First-principles data

[r2SCAN+rVV10] Zn₇Cd₃Cl₁₆ [P2₁/m, monoclinic], neutral Cd vacancy: change in net spin moment caused by a single vacancy = 0.00 μ_B
[r2SCAN+rVV10] Ra₃Ge₂Si₂Se [I4cm, tetragonal], neutral Se vacancy: change in net spin moment caused by a single vacancy = 0.00 μ_B
[DFT-r2SCAN] Na₂B₅C₂N₃ [C222₁, orthorhombic], neutral N vacancy: change in net spin moment caused by a single vacancy = 1 μ_B
[r2SCAN+U] W₄Bi₁₁LaTe₄O₄₂ [P1, triclinic], neutral O vacancy: change in net spin moment caused by a single vacancy = 0.00 μ_B